{"formula": "BrCuO2Sr2", "sg": "No. 166", "case": "(11-20) slab, 8.0 Å film", "xc": "HSEsol", "electron affinity χ [eV]": 1.4}